DFT results

r2SCAN gives Pu3BiK4O12 (#139) an effective mass of electrons of 1.20 m₀.
r2SCAN gives TaAm2AlO6 (#87) an effective mass of electrons of 0.96 m₀.
r²SCAN+rVV10 gives C12H12CdI2N2 (#15) an effective mass of electrons of 6.10 m₀.
r2SCAN gives RhAsS (#29) an effective mass of electrons of 0.65 m₀.
r²SCAN+rVV10 predicts that C7H7N3O (#14) has an effective mass of electrons of 7.30 m₀.
r2SCAN predicts that K3InW2O9 (P-3m1) has an effective mass of electrons of 1.00 m₀.
r²SCAN+rVV10 gives C13H8Br3NO (P-1) an effective mass of electrons of 8.70 m₀.
r2SCAN predicts that CuNaF4 (#14) has an effective mass of electrons of 12.00 m₀.
r²SCAN+rVV10 predicts that InAu2SbSe4 (#1) has an effective mass of electrons of 0.42 m₀.
r²SCAN+rVV10 predicts that CsBiMgI6 (P312) has an effective mass of electrons of 1.50 m₀.
r²SCAN+rVV10 gives C20H23N3O6S2 (P1) an effective mass of electrons of 18.00 m₀.
r²SCAN+U gives AlMnGeO5 (#58) an effective mass of electrons of 3.40 m₀.
r2SCAN predicts that KGe2N3 (#36) has an effective mass of electrons of 0.26 m₀.
r²SCAN+rVV10 gives UAcS4 (#15) an effective mass of electrons of 3.80 m₀.
r²SCAN+rVV10 predicts that CuLaSrTe3 (#62) has an effective mass of electrons of 0.61 m₀.
r²SCAN+U gives Ba2AgNi3F12 (C2/m) an effective mass of electrons of 14.00 m₀.
r²SCAN+rVV10 gives Rb3SiS3 (#12) an effective mass of electrons of 0.62 m₀.
r2SCAN predicts that PZT 50/50 (Pb2ZrTiO6) (#160) has an effective mass of electrons of 1.70 m₀.
r²SCAN+U+rVV10 gives MnAl2I6Cl2 (C2/m) an effective mass of electrons of 12.00 m₀.
r2SCAN predicts that TmDyLi2Se4 (#10) has an effective mass of electrons of 0.47 m₀.
r²SCAN+rVV10 gives Sr3CaI8 (R-3m) an effective mass of electrons of 0.67 m₀.
r²SCAN+rVV10 gives C12H17KO (#4) an effective mass of electrons of 3.50 m₀.
r2SCAN gives YTb2Rb3O6 (#12) an effective mass of electrons of 0.59 m₀.
r²SCAN+U gives sodium uranate(V) (NaUO3) (#62) an effective mass of electrons of 3.00 m₀.